{"compound": "TiNbMoZn", "space_group": "P4mm", "system": "-3% uniaxial strain along [001]", "method": "WC", "calculated band gap [eV]": 0.00}
{"compound": "Zn5OSe4", "space_group": "I-4m2", "method": "M06-2X", "calculated band gap [eV]": 4.86}
{"compound": "trigonal Ga2Pd2ScY", "space_group": "P-3m1", "method": "DFT-LDA", "calculated band gap [eV]": 0.00}
{"compound": "Mn2InGa2", "space_group": "Cmmm", "method": "HISS", "remark": "not the ground state; doubtful: it relaxed to a cell whose proportions differ from the given one's by over 8%", "calculated band gap [eV]": 0.00}